Compound; Space group; System; Theory; Remark; Electronic DOS in a window of about ±0.2 eV centered on the Fermi energy [states/eV per atom]
TiHfCN (11-20) surface; R3m; 7.8 Å film; PBEsol; -; 0.289
YLiSi (10-10) surface; P-62m; 18.0 Å film; PBEsol; doubtful; 0.100
body-centered cubic K (001) surface; -; 13.0 Å film; r2SCAN; doubtful: the k-mesh, or the interpolation on it, may be too coarse; 0.752
ordered Hf0.8Zr0.2C (110) surface; C2/m; 9.3 Å film; r2SCAN; -; 0.199